Simulation summary

At the DFT-r2SCAN level, tetragonal Lu10CuAu (space group I4/mmm) (ε_[001] = -1.2%, uniaxial) shows a calculated band gap of 0.00 eV.
According to DFT-PBEsol, rhombohedral Lu2SiS (space group R-3m) has a calculated band gap of 0.00 eV.